{"formula": "Mg4N2HF", "sg": "Imma", "xc": "GGA-PBEsol", "formation enthalpy [eV per atom]": -1.15}
{"formula": "Ta3Sn intermetallic", "sg": "Pm-3n", "case": "Mg on the Sn site, 1 in 8", "xc": "HSE06 hybrid DFT", "DOS near EF (about ±0.4 eV) [states/eV per atom]": 0.859}
{"formula": "Gd2Nb2PO7", "sg": "P1", "case": "middle pair", "xc": "HISS", "calculated largest eigenvalue gap in the neighborhood of the Fermi level [eV]": 2.214, "calculated ε(lowest unoccupied) − ε(highest occupied) [eV]": 2.214, "total spin magnetic moment of the cell [μ_B]": 28, "largest atomic spin magnetic moment [μ_B]": 6.947}
{"formula": "barium gallium oxide Ba4Ga2O", "sg": "P2_1/m", "case": "Al on the Ga site (7-fold site), 1 in 8", "xc": "HSE06 hybrid DFT", "remark": "doubtful: it includes the strain energy of another functional's geometry", "energy of substitution [eV]": 0.43}
{"formula": "AuSn2", "sg": "C2/c", "case": "(001) surface, 6.4 Å film", "xc": "GGA-PBEsol", "surface formation energy [J/m2]": 0.65}
{"formula": "strontium molybdenum aluminum oxide Sr2MoAlO6", "sg": "Fm-3m", "case": "neutral O interstitial, 40-atom cell", "xc": "PBEsol+DMFT", "maximum long-time d-shell magnetic moment in the paramagnetic phase [μ_B]": 0.713, "maximum instantaneous local moment of a d shell [μ_B]": 1.649}
{"formula": "Sc2PtPd intermetallic", "sg": "P4/mmm", "xc": "r2SCAN meta-GGA", "DOS near EF (about ±0.4 eV) [states/eV per atom]": 0.605}
{"formula": "lutetium iron silicide LuFe2Si2", "sg": "I4/mmm", "case": "(100) surface, 3.9 Å film", "xc": "HSE06 hybrid DFT", "DOS near EF (about ±0.2 eV) [states/eV per atom]": 0.215, "spin polarization P close to the Fermi level [%]": 61.63, "largest atomic spin magnetic moment [μ_B]": 2.627}